aqueous [MoO2(C2H5O2)(OH)(H2O)], distorted octahedral, singlet, ligand bound by 1 alcohol O and 1 alcohol OH, protonated at coordinated alcohol O; ligand, in any protonation state: ethylene glycol by ωB97M-V/SMD//B3LYP-D4 with no outer waters → Wiberg bond order from Mo to the ligand's alcohol O 0.74, Wiberg bond order from Mo to the ligand's alcohol OH 0.18, Mo–oxo Wiberg bond index 1.70, WBO(Mo–OH) 0.73, Mo–OH2 Wiberg bond index 0.15
[MoO3(C2H2O3)]2- in aqueous media, distorted trigonal bipyramidal, singlet, ligand bound by 1 alcohol O and 1 carboxyl O; ligand, in any protonation state: glycolate by ωB97M-V/SMD//B3LYP-D4 with no outer waters → Wiberg bond order from Mo to the ligand's alcohol O 0.62, WBI of the Mo–O bond to the ligand's carboxyl group 0.22, lowest Wiberg bond index (WBI) among the molybdenum–oxo bonds 1.45, highest Wiberg bond index between molybdenum and an oxo oxygen 1.48